Q: What does PBEsol give for Sr2ScAuO6 (Fm-3m)?
A: The bulk modulus B0 is 156 GPa.

Q: What does SevenNet-0 (machine-learned potential) give for Cs4RbAuO2Te (P4/mmm)?
A: The bulk modulus B0 is 16 GPa.

Q: What does r²SCAN give for ordered ScP0.5Sb0.5 (P63/mmc) (on the lattice of Sc2PBi)?
A: The bulk modulus B0 is 75 GPa.

Task: estimate the MACE-MPA-0 (machine-learned potential) result for TaCu2Al5 (I4/mmm).
Answer: bulk modulus B0 143 GPa

Q: What does PET-OMat-S (machine-learned potential) give for SrMg3SiN4 (Cm)?
A: The bulk modulus B0 is 109 GPa.

Q: What does PET-OMat-S (machine-learned potential) give for SrMnZnP (P4/nmm)?
A: The bulk modulus B0 is 51 GPa.

Task: estimate the PBEsol result for Pt3Ni5 (I-4m2).
Answer: bulk modulus B0 240 GPa

Task: estimate the PBEsol result for Y2Zn2In (P4/mbm).
Answer: bulk modulus B0 71 GPa

Task: estimate the PET-OMat-S (machine-learned potential) result for Hf2NbSn (Cmcm).
Answer: bulk modulus B0 123 GPa

Task: estimate the PET-OMat-S (machine-learned potential) result for Mg3Hg2S4Se (I-4m2).
Answer: bulk modulus B0 51 GPa

Task: estimate the MACE-MPA-0 (machine-learned potential) result for Li2SrO2 (P-3m1).
Answer: bulk modulus B0 73 GPa

Task: estimate the r²SCAN result for RbKZnS (F-43m).
Answer: bulk modulus B0 20 GPa

Q: What does r²SCAN give for ScHfAs (P4/nmm) (on the lattice of ScHfSb)?
A: The bulk modulus B0 is 57 GPa.

Task: estimate the r²SCAN+rVV10 result for CoAsO4 (Pnc2).
Answer: bulk modulus B0 258 GPa

Task: estimate the PBEsol result for Ag2ZnSiTe4 (I-4).
Answer: bulk modulus B0 52 GPa

Task: estimate the r²SCAN result for Pd5Sn (Pmmn) (on the lattice of Pd5Al).
Answer: bulk modulus B0 243 GPa

Q: What does HSE06+D3 give for Kr (P63/mmc)?
A: The bulk modulus B0 is 2 GPa.
As measured, Kr (fcc, Fm-3m) has a bulk modulus of 3.5 GPa (0 K, adiabatic).

Q: What does MACE-MPA-0 (machine-learned potential) give for Ga2SiO5 (Pnma)?
A: The bulk modulus B0 is 126 GPa.

Task: estimate the PET-OMAD-S (machine-learned potential) result for Pb3CdS3Se (R3m).
Answer: bulk modulus B0 57 GPa

Task: estimate the MACE-MPA-0 (machine-learned potential) result for Lu2ZnGe2 (Immm).
Answer: bulk modulus B0 84 GPa

Task: estimate the PET-MAD-S 1.6 (machine-learned potential) result for Au8Zn2Mg (C2/m).
Answer: bulk modulus B0 107 GPa

Task: estimate the r²SCAN+D3(BJ) result for MoTaS4 (Pmmn).
Answer: bulk modulus B0 58 GPa

Task: estimate the HSE06 result for Co2VSi2 (I4/mmm) (on the lattice of Co2ZrSi2).
Answer: bulk modulus B0 134 GPa

Q: What does PBEsol give for ZrIr2Si2 (I4/mmm)?
A: The bulk modulus B0 is 229 GPa.